DD-RSH-CAM with spin-orbit coupling gives Cs2BeTiO4 (No. 216) a computed DD-RSH-CAM direct–fundamental gap difference Eg,dir − Eg of 0.20 eV.

rev-vdW-DF2 gives CsBi(CO3)2 (No. 2) a formation energy of -1.61 eV atom⁻¹.

the Bethe-Salpeter equation for an X-ray absorption spectrum (on r²SCAN's bands) predicts that Al5O6(NO2)(OH)2 (P-1) (element: N) has a BSE-calculated cross-section σ at the first peak of the nitrogen K-edge NEXAFS spectrum of 7.39 Mb.

DFT (r2SCAN) gives the (11-23) surface of Ca2Rh3In (No. 166) an electron work function of 3.53 eV.